DFT results

r2SCAN+rVV10 run on fcc Au (111)/monoclinic Nb2O5 (100) interface finished: shortest nearest-neighbour distance across the interface = 2.57 Å, dipole potential step across the interface = 0.424 eV
r2SCAN with HSE06 band edges run on Ho contact on GaAs (001) (remark: this method failed a lab check: a barrier's change between two contacts on one III–V crystal; this method failed a lab check: a barrier's change between two nitrides or other such compounds on Si or Ge; 4f levels left out) finished: Schottky barrier Φ_n = 0.0883 eV, Schottky barrier Φ_p = 1.14 eV; vs measured: Ho on GaAs: Schottky barrier for electrons 0.74 eV (film, 1e+16 carriers per cm³, MOCVD-grown GaAs, metal deposited in UHV, I-V)
HSE06 with r2SCAN's spin-orbit shift run on HfNI/In2Se3-oct heterobilayer (remark: unreliable, as it has next to no gap) finished: computed E_g(In2Se3-oct) = 1.50 eV, computed E_g(HfNI) = 1.37 eV
r2SCAN+rVV10 run on monoclinic TaAs2 (20-1)/tetragonal CaO2 (001) interface finished: shortest nearest-neighbour distance across the interface = 1.70 Å, dipole potential step across the interface = 0.759 eV
r2SCAN+rVV10 run on monoclinic ScTaO4 (010)/tetragonal MnF2 (100) interface finished: separation work = 0.894 J m⁻², shortest nearest-neighbour distance across the interface = 2.05 Å, dipole potential step across the interface = -1.01 eV
r2SCAN+rVV10 run on cubic TiN (100)/tetragonal SnF4 (001) interface finished: shortest nearest-neighbour distance across the interface = 2.03 Å, dipole potential step across the interface = -4.24 eV
r2SCAN with hybrid band edges run on amorphous Al0.9Ho0.1O0.91N0.39/GaN interface (remark: a learned potential made the glass; 4f levels left out) finished: valence band discontinuity (barrier for holes from GaN into Al0.9Ho0.1O0.91N0.39) = 0.222 eV
r2SCAN+rVV10 run on I4/mcm W5Si3(101) on P63/mmc Ti2AlC(0001) finished: separation work = 4.63 J m⁻², shortest nearest-neighbour distance across the interface = 2.47 Å, work function difference (W5Si3 minus Ti2AlC) = 0.00186 eV
r2SCAN+rVV10 run on tetragonal HfO2 (100)/rhombohedral MgTiO3 (10-14) interface finished: separation work = 2.11 J m⁻², shortest nearest-neighbour distance across the interface = 2.01 Å, dipole potential step across the interface = -0.851 eV
r2SCAN meta-GGA run on amorphous Mg0.6Al0.4O1.2/4H-SiC interface (remark: a learned potential made the glass) finished: density of the dielectric = 2.82 g/cm3, electronic contribution to the insulator's dielectric constant = 2.71
r2SCAN meta-GGA run on Hf5Te4 (space group #87) finished: incompressibility = 83 GPa
r2SCAN+rVV10 run on P-3m1 ZrSe2(0001) on P63/m Si3N4(0001) finished: separation work = 0.400 J m⁻², shortest nearest-neighbour distance across the interface = 2.71 Å, dipole potential step across the interface = -0.779 eV
r2SCAN+rVV10 run on P4/nmm ZrSiSe(001) on Fm-3m Cu(100) finished: separation work = 1.27 J m⁻², shortest nearest-neighbour distance across the interface = 2.48 Å, work function difference (ZrSiSe minus Cu) = 0.247 eV
r2SCAN+rVV10 run on tetragonal YSi2 (001)/tetragonal ZnSnP2 (100) interface (remark: this method failed a lab check: work of separation) finished: separation work = 1.56 J m⁻²
r2SCAN+rVV10 run on cubic LaZn (100)/orthorhombic GeSe (100) interface, lattice match 3 finished: shortest nearest-neighbour distance across the interface = 2.38 Å, dipole potential step across the interface = -0.868 eV
r2SCAN+rVV10 run on Pm-3m LuMg(100) on Fm-3m Cu(100), fit 3 finished: separation work = 3.21 J m⁻², shortest nearest-neighbour distance across the interface = 2.81 Å, work function difference (LuMg minus Cu) = -1.42 eV
r2SCAN+rVV10 with HSE06 band edges run on hexagonal Mo2GaC (0001)/trigonal SrMg2Sb2 (0001) stack (remark: this method failed a lab check: a barrier's change between two metals on one substrate) finished: Schottky barrier Φ_n = 0.0477 eV, Schottky barrier Φ_p = 1.25 eV
r2SCAN+rVV10 run on fcc Al (100)/cubic InP (100) interface, lattice match 2 finished: shortest nearest-neighbour distance across the interface = 2.32 Å
r2SCAN+rVV10 with HSE06 band edges run on single-layer MoSe2 in contact with Os (10-10) (remark: this method failed a lab check: a barrier's change between two contacts, against spectra) finished: Schottky barrier Φ_n = 0.829 eV, Schottky barrier Φ_p = 0.976 eV
r2SCAN+rVV10 run on cadmium polonide (space group #216) finished: formation energy from the elements = -0.30 eV atom⁻¹
r2SCAN+rVV10 with HSE06 band edges run on tetragonal GeO2 (110) on rhombohedral B6As (10-11) finished: valence band step from B6As to GeO2 = -1.59 eV, conduction band step from B6As to GeO2 = -1.23 eV
r2SCAN+rVV10 run on single-layer PdSe2 in contact with Ti2CCl2 finished: rigid work of separation = 0.233 J m⁻², vertical separation d_z at the interface = 3.26 Å, contact work function = 4.63 eV, vacuum level shift on adding the 2D layer = 0.103 eV
r2SCAN+rVV10 with HSE06 band edges run on P6/mmm SrAg5(0001) on P-4m2 AlInP2(100) [zincblende (110)] (remark: this method failed a lab check: a barrier's change between two metals on one substrate) finished: Schottky barrier Φ_n = 1.08 eV, Schottky barrier Φ_p = 1.11 eV
r2SCAN+rVV10 run on orthorhombic YF3 (010)/tetragonal InGaSb2 (100) [zincblende (110)] interface finished: separation work = 0.350 J m⁻², shortest nearest-neighbour distance across the interface = 2.53 Å, dipole potential step across the interface = -0.115 eV